Computed values

Crystal, Symmetry, System, Method, Remark, Specific surface energy [J m⁻²]
orthorhombic CdMnGeO₄(100) slab, No. 62, -, r²SCAN+U+rVV10, -, 1.13
orthorhombic K₃Cu₂O₅(201) slab, No. 65, -, r²SCAN+U, -, 0.31
NbMn6AlC2, Fm-3m, (111) surface, r2SCAN, -, 2.15
monoclinic CdSnSb₂(121̄) slab, No. 14, -, r²SCAN+rVV10, -, 0.36
monoclinic MnFeSi₂(101̄) slab, No. 4, -, r2SCAN, -, 1.93
cubic Fe₇Ge(311) slab, No. 225, -, r²SCAN+rVV10, -, 2.53
orthorhombic zinc silicon nitride(010) slab, No. 33, -, r2SCAN, -, 2.24
ramsdellite manganese dioxide(210) slab, No. 62, -, r²SCAN+U, may be polar, 1.02